compound  space group  functional  E_mix (ref. KCl and CsCl, both Fm-3m) [meV/atom]
KCsCl2  P4/mmm, No. 123  PW91  37.45